Calculated properties

1. CuAl2-type Cr2B: DFT (PBEsol) density of states within about 0.4 eV of the Fermi energy 0.819 states/eV per atom
2. triclinic Ga3Zn7 [#2], V_Zn^{×} center (site 3 of 4), periodic cell with 30 atoms: DFT (PBEsol) density of states within about 0.4 eV of the Fermi energy 0.282 states/eV per atom
3. monoclinic AlCu2S3 [#9]: DFT (r2SCAN) density of states within about 0.4 eV of the Fermi energy 0.509 states/eV per atom
4. orthorhombic CSi3 [#59]: hybrid DFT (HSE06) density of states within about 0.4 eV of the Fermi energy 0.030 states/eV per atom
5. cubic PtW3 [#223]: DFT (LDA) density of states within about 0.4 eV of the Fermi energy 0.881 states/eV per atom
6. hexagonal Ag2Mg3Sr [#191], Ag_i^{×} center, periodic cell with 36 atoms: DFT (PBEsol) density of states within about 0.4 eV of the Fermi energy 0.499 states/eV per atom
7. Y5HfN6 [C2/m]: OFR2 density of states within about 0.4 eV of the Fermi energy 0.129 states/eV per atom
8. Bi3Te4 [Cmmm]: DFT (r2SCAN) density of states within about 0.4 eV of the Fermi energy 0.381 states/eV per atom
9. MgTiNi [P4/nmm], neutral Ni-on-Ti antisite, 24-atom cell: DFT (r2SCAN) density of states within about 0.4 eV of the Fermi energy 0.773 states/eV per atom
10. rhombohedral SnHfS2 [#166], V_Sn^{×} center, periodic cell with 36 atoms: hybrid DFT (HSE06) density of states within about 0.4 eV of the Fermi energy 0.351 states/eV per atom
11. tetragonal AlCuPt2 [#123]: rev-vdW-DF2 density of states within about 0.4 eV of the Fermi energy 0.214 states/eV per atom
12. orthorhombic CuBa2Ge3 [#69], V_Ge^{×} center (site 1 of 2), periodic cell with 24 atoms: r2SCAN+SOC density of states within about 0.4 eV of the Fermi energy 0.368 states/eV per atom